Calculated properties

Within DFT-HSE06, Co on Si's site in 3C-SiC (F-43m) (net spin 0 μB at charge +1 and 1 μB at charge 0) (remark: a lower electronic state was found; such barriers missed their lab check, and real ones can be far lower) is found to have a Marcus capture barrier (electron capture at charge +1) of 0.43 eV, a classical capture barrier from the configuration-coordinate curves (hole capture at charge 0) of 0.17 eV and a Marcus capture barrier (hole capture at charge 0) of 0.19 eV.